Simulation summary

zinc-blende GaAs in F-43m, As on Ga's site next to Sn on Ga's site, charge 0, spin 1/2, about Cs symmetry, nucleus: As with 3 Ga at 2.43 to 2.45 Å and 1 As at 2.51 Å, 2.51 Å from the atom with the most spin, mean of 2 alike by PBEsol on HSE06 geometries → quadrupole coupling constant e²qQ/h of ⁷⁵As 53.6 MHz, local spin population from Voronoi analysis 0.072 electrons